Formula	Symmetry	Functional	Remark	Result
Ni3AuCu2Bi2	Amm2, No. 38	MACE-MPA-0 (machine-learned potential)	without LO-TO splitting	top zone-centre optical mode 185 1/cm
WIr2	C2/m, No. 12	MACE-MPA-0 (machine-learned potential)	-	Hill shear modulus 163.3 GPa; Hill-averaged Young's modulus 425.7 GPa; Poisson's ratio from the Hill-averaged bulk and shear moduli 0.303; longitudinal sound velocity vl (polycrystalline) 5.225 km/s; polycrystalline transverse sound velocity 2.777 km/s; θD from the mean sound velocity 375.9 K